- CaAuAlO4 (P2_1/c): DFT-r2SCAN theoretical VBM–CBM gap 1.7 eV
- (NO2)2Zr4(NO3)(PO4)2(OH)F10 (P1): GW (G0W0@HSE06) theoretical VBM–CBM gap 7.7 eV